DFT results

* bare Co(0001) slab, reaction [C6H5N]H* + Hf(NMe2)4 → [C6H5N]Hf(NMe2)3* + HNMe2 (Hf(NMe2)4 = tetrakis(dimethylamido)hafnium) at a full inhibitor layer of aniline (bound by aniline → C6H6N* + ½ H2; 2.0 per nm²), A = 1.47 nm² per cell: rev-vdW-DF2//r2SCAN+rVV10 (remark: not checked against measurements; an unconfirmed saddle) transition-state level, with the zero of energy at the separated reactants -0.09 eV, activation barrier from the adsorbed state 0.88 eV
* hydroxylated (0001) surface of hexagonal La2O3 with 10.0 OH groups per nm², reaction OH* + aniline → NHPh* + H2O, 10 Pa gas pressure, 1.20 nm² cell: transition-state theory on ωB97M-V//r2SCAN+rVV10 (remark: r2SCAN+rVV10 missed its lab check on sticking probabilities; the slab has a lower form; the surface has many forms, and lower ones may exist) log10(k_rev/s⁻¹) at 250 °C 13.0, log10 of the reaction probability per surface collision at 250 °C -7.2